First-principles data

Task: estimate the r2SCAN and r2SCAN+rVV10 result for AlGaSTe (No. 156) (remark: signs depend on the cell's orientation).
Answer: electrons' part of the Pockels coefficient (r22) -1.55 pm/V, electrons' part of the Pockels coefficient (r51) 1.26 pm/V, electrons' part of the Pockels coefficient (r33) -0.92 pm/V and electrons' part of the Pockels coefficient (r13) 0.89 pm/V

Q: What does r2SCAN and r2SCAN+rVV10 give for AgGaGeSe4 (No. 82) (remark: signs depend on the cell's orientation)?
A: The electrons' part of the Pockels coefficient (r41) is -3.78 pm/V, the electrons' part of the Pockels coefficient (r63) is -3.80 pm/V, the electrons' part of the Pockels coefficient (r51) is 1.06 pm/V and the electrons' part of the Pockels coefficient (r13) is 1.07 pm/V.

Task: estimate the r²SCAN result for AsIrS (No. 29) (remark: signs depend on the cell's orientation).
Answer: electrons' part of the Pockels coefficient (r33) 0.10 pm/V, electrons' part of the Pockels coefficient (r23) 0.13 pm/V, electrons' part of the Pockels coefficient (r42) 0.13 pm/V, electrons' part of the Pockels coefficient (r13) 0.00 pm/V and electrons' part of the Pockels coefficient (r51) 0.00 pm/V

Task: estimate the r2SCAN and r2SCAN+rVV10 result for ZnIn2SeS3 (P1) (remark: signs depend on the cell's orientation).
Answer: electrons' part of the Pockels coefficient (r63) -2.60 pm/V, electrons' part of the Pockels coefficient (r52) -2.60 pm/V, electrons' part of the Pockels coefficient (r41) -2.59 pm/V, electrons' part of the Pockels coefficient (r43) -0.26 pm/V, electrons' part of the Pockels coefficient (r22) -0.15 pm/V and electrons' part of the Pockels coefficient (r62) -0.23 pm/V

Q: What does r²SCAN give for Li2SeO4·H2O (No. 4) (remark: signs depend on the cell's orientation)?
A: The electrons' part of the Pockels coefficient (r22) is 0.36 pm/V, the electrons' part of the Pockels coefficient (r32) is -0.27 pm/V, the electrons' part of the Pockels coefficient (r52) is 0.08 pm/V, the electrons' part of the Pockels coefficient (r12) is -0.18 pm/V, the electrons' part of the Pockels coefficient (r41) is 0.08 pm/V and the electrons' part of the Pockels coefficient (r43) is -0.26 pm/V.

Q: What does r²SCAN give for Al2GeS (No. 122) (remark: signs depend on the cell's orientation)?
A: The electrons' part of the Pockels coefficient (r63) is 1.79 pm/V and the electrons' part of the Pockels coefficient (r41) is 1.69 pm/V.

Task: estimate the r2SCAN and r2SCAN+rVV10 result for Ag3S3SeV (No. 160) (remark: signs depend on the cell's orientation).
Answer: electrons' part of the Pockels coefficient (r33) 1.31 pm/V, electrons' part of the Pockels coefficient (r13) 0.24 pm/V, electrons' part of the Pockels coefficient (r22) -0.23 pm/V and electrons' part of the Pockels coefficient (r51) 0.25 pm/V

Q: What does r2SCAN and r2SCAN+rVV10 give for W3MoSe4S4 (P-6m2) (remark: signs depend on the cell's orientation)?
A: The electrons' part of the Pockels coefficient (r22) is -0.33 pm/V.

Q: What does r²SCAN give for O6SrTeZr (No. 149) (remark: signs depend on the cell's orientation)?
A: The electrons' part of the Pockels coefficient (r22) is -0.43 pm/V and the electrons' part of the Pockels coefficient (r41) is 0.00 pm/V.

Task: estimate the r²SCAN result for LiB6C (Amm2) (remark: signs depend on the cell's orientation).
Answer: electrons' part of the Pockels coefficient (r42) -0.16 pm/V, electrons' part of the Pockels coefficient (r23) -0.19 pm/V, electrons' part of the Pockels coefficient (r33) 0.03 pm/V, electrons' part of the Pockels coefficient (r13) -0.06 pm/V and electrons' part of the Pockels coefficient (r51) -0.08 pm/V

Task: estimate the r²SCAN result for Mg3MoO6 (No. 146) (remark: signs depend on the cell's orientation).
Answer: electrons' part of the Pockels coefficient (r33) -1.44 pm/V, electrons' part of the Pockels coefficient (r13) 0.47 pm/V, electrons' part of the Pockels coefficient (r51) 0.48 pm/V, electrons' part of the Pockels coefficient (r41) 0.00 pm/V, electrons' part of the Pockels coefficient (r22) 0.11 pm/V and electrons' part of the Pockels coefficient (r11) -0.27 pm/V

Q: What does r2SCAN and r2SCAN+rVV10 give for CdTe2Zn (No. 156) (remark: signs depend on the cell's orientation)?
A: The electrons' part of the Pockels coefficient (r33) is -5.28 pm/V, the electrons' part of the Pockels coefficient (r51) is 1.58 pm/V, the electrons' part of the Pockels coefficient (r13) is 1.63 pm/V and the electrons' part of the Pockels coefficient (r22) is 0.26 pm/V.

Q: What does r²SCAN give for IrSbTe (No. 198) (remark: signs depend on the cell's orientation)?
A: The electrons' part of the Pockels coefficient (r41) is 0.42 pm/V.

Task: estimate the r²SCAN result for BaYSi4N7 (P63mc) (remark: signs depend on the cell's orientation).
Answer: electrons' part of the Pockels coefficient (r33) 1.07 pm/V, electrons' part of the Pockels coefficient (r13) -0.48 pm/V and electrons' part of the Pockels coefficient (r51) -0.48 pm/V

Task: estimate the r2SCAN and r2SCAN+rVV10 result for Se2S (P21) (remark: signs depend on the cell's orientation).
Answer: electrons' part of the Pockels coefficient (r22) 3.33 pm/V, electrons' part of the Pockels coefficient (r63) 3.30 pm/V, electrons' part of the Pockels coefficient (r41) 2.08 pm/V, electrons' part of the Pockels coefficient (r52) 1.54 pm/V, electrons' part of the Pockels coefficient (r43) 0.20 pm/V and electrons' part of the Pockels coefficient (r61) 0.56 pm/V

Task: estimate the r²SCAN result for AgBiCr4O14 (No. 79) (remark: signs depend on the cell's orientation).
Answer: electrons' part of the Pockels coefficient (r51) 0.41 pm/V, electrons' part of the Pockels coefficient (r41) 0.00 pm/V, electrons' part of the Pockels coefficient (r33) 2.25 pm/V and electrons' part of the Pockels coefficient (r13) 0.34 pm/V

Task: estimate the r²SCAN result for BiIrS (P213) (remark: signs depend on the cell's orientation).
Answer: electrons' part of the Pockels coefficient (r41) 1.05 pm/V

Q: What does r²SCAN give for MgP2Si (No. 33) (remark: signs depend on the cell's orientation)?
A: The electrons' part of the Pockels coefficient (r33) is -2.06 pm/V, the electrons' part of the Pockels coefficient (r42) is 1.38 pm/V, the electrons' part of the Pockels coefficient (r23) is 1.44 pm/V, the electrons' part of the Pockels coefficient (r51) is 1.32 pm/V and the electrons' part of the Pockels coefficient (r13) is 1.32 pm/V.

Task: estimate the r²SCAN result for AgAlMg2S4 (No. 121) (remark: signs depend on the cell's orientation).
Answer: electrons' part of the Pockels coefficient (r63) 0.30 pm/V and electrons' part of the Pockels coefficient (r41) 0.32 pm/V

Q: What does r²SCAN give for Cu2GaAlS4 (I-42m) (remark: signs depend on the cell's orientation)?
A: The electrons' part of the Pockels coefficient (r41) is -0.11 pm/V and the electrons' part of the Pockels coefficient (r63) is -0.12 pm/V.

Task: estimate the r²SCAN result for Cu4S4Ti (No. 121) (remark: signs depend on the cell's orientation).
Answer: electrons' part of the Pockels coefficient (r41) -5.20 pm/V and electrons' part of the Pockels coefficient (r63) -5.17 pm/V

Task: estimate the r2SCAN and r2SCAN+rVV10 result for Sr2SnSeS3 (Ama2) (remark: signs depend on the cell's orientation).
Answer: electrons' part of the Pockels coefficient (r42) 2.40 pm/V, electrons' part of the Pockels coefficient (r23) 2.45 pm/V, electrons' part of the Pockels coefficient (r13) -1.77 pm/V, electrons' part of the Pockels coefficient (r51) -1.69 pm/V and electrons' part of the Pockels coefficient (r33) 0.93 pm/V

Task: estimate the r²SCAN result for Cu2Se2SiTe2Zn (No. 5) (remark: signs depend on the cell's orientation).
Answer: electrons' part of the Pockels coefficient (r32) 3.76 pm/V, electrons' part of the Pockels coefficient (r43) 3.88 pm/V, electrons' part of the Pockels coefficient (r41) 3.06 pm/V, electrons' part of the Pockels coefficient (r52) 2.74 pm/V, electrons' part of the Pockels coefficient (r63) 2.68 pm/V and electrons' part of the Pockels coefficient (r22) 1.66 pm/V

Task: estimate the r2SCAN and r2SCAN+rVV10 result for ZnAl2Te4 (I-4) (remark: signs depend on the cell's orientation).
Answer: electrons' part of the Pockels coefficient (r41) -2.94 pm/V, electrons' part of the Pockels coefficient (r63) -2.95 pm/V, electrons' part of the Pockels coefficient (r51) 0.36 pm/V and electrons' part of the Pockels coefficient (r13) 0.36 pm/V

Q: What does r²SCAN give for Ta9VO25 (I-4) (remark: signs depend on the cell's orientation)?
A: The electrons' part of the Pockels coefficient (r51) is 0.05 pm/V, the electrons' part of the Pockels coefficient (r63) is 0.21 pm/V, the electrons' part of the Pockels coefficient (r13) is 0.05 pm/V and the electrons' part of the Pockels coefficient (r41) is 0.23 pm/V.

Task: estimate the r²SCAN result for AgN2P (No. 122) (remark: signs depend on the cell's orientation).
Answer: electrons' part of the Pockels coefficient (r41) -0.96 pm/V and electrons' part of the Pockels coefficient (r63) -0.92 pm/V

Q: What does r²SCAN give for B2O5Sn2 (No. 1) (remark: signs depend on the cell's orientation)?
A: The electrons' part of the Pockels coefficient (r23) is -0.12 pm/V, the electrons' part of the Pockels coefficient (r11) is -0.73 pm/V, the electrons' part of the Pockels coefficient (r13) is -0.06 pm/V, the electrons' part of the Pockels coefficient (r51) is -0.06 pm/V, the electrons' part of the Pockels coefficient (r32) is 0.09 pm/V and the electrons' part of the Pockels coefficient (r31) is -0.28 pm/V.

Task: estimate the r²SCAN result for BaSrTi2N4 (P4mm) (remark: signs depend on the cell's orientation).
Answer: electrons' part of the Pockels coefficient (r33) -2.29 pm/V, electrons' part of the Pockels coefficient (r13) -0.41 pm/V and electrons' part of the Pockels coefficient (r51) -0.48 pm/V

Q: What does r²SCAN give for Lu3O7Ta (No. 20) (remark: signs depend on the cell's orientation)?
A: The electrons' part of the Pockels coefficient (r41) is 0.05 pm/V, the electrons' part of the Pockels coefficient (r63) is 0.05 pm/V and the electrons' part of the Pockels coefficient (r52) is 0.05 pm/V.

Task: estimate the r2SCAN and r2SCAN+rVV10 result for AgAlSeTe (No. 24) (remark: signs depend on the cell's orientation).
Answer: electrons' part of the Pockels coefficient (r41) -1.80 pm/V, electrons' part of the Pockels coefficient (r52) -1.84 pm/V and electrons' part of the Pockels coefficient (r63) -1.76 pm/V

Q: What does r²SCAN give for O5PTa (No. 9) (remark: signs depend on the cell's orientation)?
A: The electrons' part of the Pockels coefficient (r33) is 1.22 pm/V, the electrons' part of the Pockels coefficient (r31) is 0.47 pm/V, the electrons' part of the Pockels coefficient (r53) is 0.44 pm/V, the electrons' part of the Pockels coefficient (r13) is 0.43 pm/V, the electrons' part of the Pockels coefficient (r51) is 0.38 pm/V and the electrons' part of the Pockels coefficient (r11) is 0.46 pm/V.

Q: What does r²SCAN give for SSe3Zn4 (No. 215) (remark: signs depend on the cell's orientation)?
A: The electrons' part of the Pockels coefficient (r41) is 1.98 pm/V.